Simulation summary

## InSbTe2 [R3m], Se substituting for Te (site 1 of 2), 1 in 14
B3PW91 results
calculated largest gap near EF: 0.732 eV
calculated gap between the highest occupied and lowest unoccupied levels: 0.732 eV

## α-Ga2O3 [R-3c, rhombohedral], (0001) slab, 4.5 Å thick film
rSCAN results
ionization potential: 6.4 eV

## Nb5Fe [Cmmm, orthorhombic]
MEAM (force field) results
mean atomic volume: 17 Å^3/atom

## WVS3Se [P3m1, trigonal], P substituting for S (site 1 of 6), 1/18 substitution
PBEsol+DMFT results
largest screened d-shell local moment in the paramagnetic phase: 0.548 μ_B
max. d-shell μ_inst: 1.855 μ_B

## Y4CSn2 [I4/mmm, tetragonal]
DFT (PBEsol) results
elastic stiffness coefficient c44: 26.97 GPa
νH: 0.249
longitudinal sound velocity vl (polycrystalline): 4.814 km/s
speed of sound (shear waves, polycrystal): 2.784 km/s
elastic Debye temperature θD: 313.6 K

## CaZnGe [P-62m, hexagonal], (10-10) slab, 6.0 Å thick film
DFT (LDA) results
N(E) within ~0.2 eV of EF: 0.756 states/eV per atom

## IrCo2Ni, (11-20)-oriented slab, with a thickness of about 8 Å
hybrid DFT (HSE06) results
calculated VBM–CBM gap: 0.0 eV

## La5As4S [I4/mmm, tetragonal], (110) slab, 9.1 Å thick film
r2SCAN+D4 results
surface energy σ: 0.7 J/m²

## La2Au4Ga3Sb [P-4m2, tetragonal]
hybrid DFT (HSE06) results
N(E) within ~0.4 eV of EF: 0.406 states/eV per atom

## LaY4Au5 [P4/mmm, tetragonal], (110) slab, 10.0 Å thick film
DFT (PBEsol) results
work function: 3.3 eV

## CsAgTeCl6 [P312, trigonal], (11-20) slab, 10.4 Å thick film
DFT (PBEsol) results
mean distance to the closest neighbouring atom: 2.532 Å
film thickness (nucleus to nucleus): 11.83 Å
shortest interatomic distance d_min: 2.324 Å

## Ir2CoAl [P3m1, trigonal]
DFT (PBEsol) results
N(E) within ~0.2 eV of EF: 1.103 states/eV per atom
mean Fermi velocity ⟨vF⟩: 2.728 10⁵ m/s
DOS spin polarization near EF: -9.76 %
modulus of rigidity (Hill average): 136.4 GPa
E_Hill: 347.8 GPa
elastic stiffness coefficient c11: 475.6 GPa